DFT results

Rb2Se2Zn (Ibam, no. 72); r²SCAN+rVV10; heat of formation -1.22 eV per atom
PdRuIr2Te8 (P-1); r²SCAN+rVV10; heat of formation -0.34 eV per atom
CaF6HgK2 (R3, no. 146); r2SCAN meta-GGA; heat of formation -2.91 eV per atom
BiCTi2 (P63/mmc, no. 194); r²SCAN+rVV10; heat of formation -0.64 eV per atom
Be2Cl4S3Se3Sn3 (P2/m, no. 10); r2SCAN meta-GGA; heat of formation -0.91 eV per atom
Ba2NiO6Pt (R-3m, no. 166); r²SCAN+U; heat of formation -1.81 eV per atom
Ga7InMg4Te16 (P1, no. 1); r2SCAN meta-GGA; heat of formation -0.59 eV per atom
Te4TiZr (P2/m, no. 10); r²SCAN+rVV10; heat of formation -0.93 eV per atom
Be8InMg7S16 (P1, no. 1); r²SCANh; heat of formation -1.32 eV per atom
Ni7O8 (Fm-3m, no. 225); r²SCAN+U; heat of formation -1.17 eV per atom
BaHfS2Se (Pnma, no. 62); r2SCAN meta-GGA; heat of formation -2.07 eV per atom
Ti4NbSbO13 (P2/m); r²SCAN+U; heat of formation -2.88 eV per atom
BLiN (Immm, no. 71); r²SCAN+rVV10; heat of formation -0.88 eV per atom
AgIrO2 (R-3m, no. 166); r2SCAN meta-GGA; heat of formation -0.49 eV per atom
VF5 (P1); r²SCAN+rVV10; heat of formation -2.93 eV per atom; vs experiment: VF5 (orthorhombic, Pnma): formation enthalpy -1481 kJ/mol, or -2.558 eV/atom
CdO4Zn3 (Cm, no. 8); r²SCAN+rVV10; heat of formation -1.54 eV per atom